DFT results

[SOGGA] Y₂AuCuSi₂ (space group P-6m2, #187): density of states within about 0.2 eV of the Fermi level = 0.484 states/eV per atom
[r2SCAN+rVV10] Ti2Co3Ni (space group R-3m), Ta substituting for Ti, 1 in 8 (remark: doubtful: the cells may be in different spin or electronic states, so their differences needn't come from the stated change): density of states within about 0.4 eV of the Fermi level = 0.974 states/eV per atom